Computed values

Au (001) on a monoclinic tungsten trioxide-structured WO₃ (010) substrate by r²SCAN+rVV10 → interfacial distance 1.88 Å
Rh (111) on a GeO₂ (100) (rutile type) substrate by r²SCAN+rVV10 → interfacial distance 1.93 Å